{"formula": "the coincidence interface of W(001) with TiN(001)", "case": "matched at 8:9 surface cells, rotated by 45°, TiN strained by -0.2% and -0.2%", "xc": "r²SCAN", "remark": "an idealized interface; a lower structure may exist", "closest approach of W and N atoms across the interface [angstrom]": 2.17, "closest approach of W and Ti atoms across the interface [angstrom]": 2.57}